Simulation summary

compound & space group & case & method & surface energy [J/m²] \\
\hline
dicopper oxide & Pn-3m, No. 224 & (111) surface plane, 10.0 Å film & PET-OMAD-S (machine-learned potential) & 0.8 \\